GGA-PBEsol run on ORb2Se2Zn2 (space group #12) finished: energy of formation = -1.12 eV per atom
GGA-PBEsol run on YSi2TaO8 (space group I-4m2) finished: energy of formation = -3.04 eV per atom
r²SCAN run on HfMgO6Y2 (space group #146) finished: energy of formation = -3.64 eV per atom
SOGGA11 run on GaGeN2Ti4 (space group #187) finished: energy of formation = -1.25 eV per atom